Calculated properties

Formula	Symmetry	Theory	Result
La3Pt2Ga4	C2/m	r²SCAN	La 5d PDOS at E_F (states/eV/La atom) 0.83; La 4f PDOS at E_F (states/eV/La atom) 0.093; Pt 5d PDOS at E_F (states/eV/Pt atom) 0.23; Ga 4s PDOS at E_F (states/eV/Ga atom) 0.041; Ga 4p PDOS at E_F (states/eV/Ga atom) 0.53
Co5 Ir1 La12	C2/m	r2SCAN+rVV10	La 5d PDOS at E_F (states/eV/La atom) 1.03; La 4f PDOS at E_F (states/eV/La atom) 0.085; Co 3d PDOS at E_F (states/eV/Co atom) 0.26; Ir 5d PDOS at E_F (states/eV/Ir atom) 0.15
Ca2 Ga4 Ni3 Rh1	P4̄m2	r²SCAN	Ca 3d PDOS at E_F (states/eV/Ca atom) 0.32; Ni 3d PDOS at E_F (states/eV/Ni atom) 0.41; Rh 4d PDOS at E_F (states/eV/Rh atom) 0.30; Ga 4s PDOS at E_F (states/eV/Ga atom) 0.055; Ga 4p PDOS at E_F (states/eV/Ga atom) 0.42
Bi2 Mg8 Pd1	C2/m	r²SCAN	Pd 4d PDOS at E_F (states/eV/Pd atom) 0.057; Bi 6s PDOS at E_F (states/eV/Bi atom) 0.010; Bi 6p PDOS at E_F (states/eV/Bi atom) 0.31
Cr4 Cu3 O12 Zn1	Im3̄	r2SCAN+U	Cu 3d PDOS at E_F (states/eV/Cu atom) 0.083; Zn 3d PDOS at E_F (states/eV/Zn atom) 0.004; Cr 3d PDOS at E_F (states/eV/Cr atom) 1.18; O 2p PDOS at E_F (states/eV/O atom) 0.37
Bi2 Se1 Y3	P3̄m1	r2SCAN+rVV10	Y 4d PDOS at E_F (states/eV/Y atom) 0.45; Bi 6s PDOS at E_F (states/eV/Bi atom) 0.004; Bi 6p PDOS at E_F (states/eV/Bi atom) 0.093; Se 4p PDOS at E_F (states/eV/Se atom) 0.046
Ti4PdAu	P4/mmm	r²SCAN	Ti 3d PDOS at E_F (states/eV/Ti atom) 0.62; Pd 4d PDOS at E_F (states/eV/Pd atom) 0.25; Au 5d PDOS at E_F (states/eV/Au atom) 0.10
Cu1 Nb3 Pd2	P4/mmm	r²SCAN	Nb 4d PDOS at E_F (states/eV/Nb atom) 0.92; Pd 4d PDOS at E_F (states/eV/Pd atom) 0.22; Cu 3d PDOS at E_F (states/eV/Cu atom) 0.17
Cu1 La1 P2	Fmm2	r²SCAN	La 5d PDOS at E_F (states/eV/La atom) 0.15; La 4f PDOS at E_F (states/eV/La atom) 0.057; Cu 3d PDOS at E_F (states/eV/Cu atom) 0.096; P 3p PDOS at E_F (states/eV/P atom) 0.22
Al5 Zn2 Zr1	I4/mmm	r²SCAN	Zr 4d PDOS at E_F (states/eV/Zr atom) 0.86; Zn 3d PDOS at E_F (states/eV/Zn atom) 0.019; Al 3p PDOS at E_F (states/eV/Al atom) 0.25
TaRuPt2	I4/mmm	r²SCAN	Ta 5d PDOS at E_F (states/eV/Ta atom) 0.24; Ru 4d PDOS at E_F (states/eV/Ru atom) 0.72; Pt 5d PDOS at E_F (states/eV/Pt atom) 0.30
Rh1 Zr3	P4/mmm	r²SCAN	Zr 4d PDOS at E_F (states/eV/Zr atom) 0.86; Rh 4d PDOS at E_F (states/eV/Rh atom) 0.66